First-principles data

The band of the symmetric N-H stretch of weakly hydrogen-bonded NH2 bonded to Si (4 modes per cell) at the reacting site before the step N-MoF5* + NH3 → N-MoF4(NH2)* + HF (earlier: MoF6 binds at N-H and loses F as HF; one surface proton had also moved) on β-Si3N4(0001) with 6.0 NH2 and 6.0 NH per nm² (1.5 nm² cell) was studied in rev-vdW-DF2 (remark: such values missed their lab check in r2SCAN+rVV10), where its intensity-weighted harmonic frequency ΣI_iω_i/ΣI_i equals 3413 cm⁻¹.